Calculated properties

crystal	symmetry	case	method	remark	result
process TaCl₂Br₂(g) + e⁻ → TaCl₂Br(g) + Br⁺(g) + 2e⁻	-	-	ωB97M-V//ωB97X-D3(BJ)	not checked against measurements; a ground state's spin is unsure	0 K thermochemical limit for the reaction 15.41 eV
CSi	P6₃mc, #186	In dopant on the Si sublattice at the C core of the 90° Shockley partial on the basal plane, 4H polytype, Burgers vector 1/3⟨1-100⟩, line along ⟨11-20⟩, glide plane (0001), core structure: glide set, with the double-period reconstruction, one defect per 12.3 Å of line	r2SCAN	this method missed its lab check in Si	defect–dislocation binding energy at E_F = E_V + 0.48 eV, positive for attraction 1.17 eV; defect–dislocation binding energy at E_F = E_V + 2.4 eV, positive for attraction 1.17 eV
Cl at the (10-13)[1-210] symmetric tilt grain boundary in hcp Ru	-	one solute atom per 0.67 nm²	r2SCAN	only its sign was checked against measurements; the host has moments that may be an artifact	ΔW_sep per solute atom (Rice-Wang), solute at the most stable site of either fracture surface, negative for embrittlement -5.16 eV; solute-induced change in work of separation, with the solute at its most stable site on either fracture surface -1.24 J m⁻²
a-Al₂O₃ with an OH site density of 7.2 sites/nm²	-	1,2-ethanedithiol adsorbed, 1.11 nm² supercell	r²SCAN+rVV10	one patch of a glass that a learned potential made; the slab has a lower form	minimum S(molecule)–Al(surface) distance 2.54 Å; minimum H(molecule)–O(surface) distance 1.81 Å; Q_Bader(adsorbate) -0.01 e
dicobalt hexacarbonyl tert-butylacetylene adsorbed on Ge(100)-(2×1), with one H on each dimer atom	-	molecular adsorbate, areal density 0.78 nm⁻²	HSE06-D3//r²SCAN+rVV10	not checked against measurements	E_ad (negative values indicate attraction to the surface) -0.78 eV
Al-terminated RuAl(100) with an adlayer of P atoms	-	surface cell area 1.07 nm²	r²SCAN+rVV10//rev-vdW-DF2	not checked against measurements; at best metastable in rev-vdW-DF2	mean energy of formation per adsorbate from PH₃(g) and H₂(g) at 14.9 per nm² -0.37 eV
bixbyite In2O3	Ia-3	Mg on In's site, charge 0, spin 1/2, on the In site with 6 O at a mean 2.19 Å, about C2 symmetry, nucleus: In with 6 O at 2.17 to 2.23 Å, 2.23 Å from the atom with the most spin, mean of 2 alike	HSE06	a lower, rearranged state exists	¹¹⁵In nuclear quadrupole coupling constant 151 MHz; asymmetry parameter η 0.31; spin density integrated over the atom's Voronoi cell -0.004 electrons; integrated s spin density inside the atomic PAW sphere -0.003 electrons; net p-electron spin within the atom's projector augmented-wave sphere -0.003 electrons
defect complex of an oxygen vacancy and an added nitrogen atom near the a-SiO₂/a-InGaZnO₄ heterointerface	-	2.2 Å into the a-InGaZnO₄ from interface 1	HSE06	one site in one model	total spin magnetization in charge state +3 2 μB; nearest-neighbour distance of the N atom (N–O), q = +3 1.231 Å; net atomic charge on the N atom from IAO population analysis, charge state +3 -0.24 e; largest Hirshfeld atomic magnetic moment, on N, in charge state +3 1.01 μB